Computed values

- cubic Co1 Si2 (Fm3̄m, no. 225), Fe impurity, element-rich limits at μi = μi(pure element) or where a vacancy formation energy reaches zero, other compounds neglected: optB86b-vdW on r2SCAN geometries (remark: the same calculation in r2SCAN missed its lab check; this route is in doubt) equilibrium activation energy Q for diffusion via Co vacancies in the Co-rich limit, measured from its lowest-energy site 5.62 eV, equilibrium activation energy for diffusion by the Co vacancy mechanism, relative to its most stable site (Si-rich limit) 2.97 eV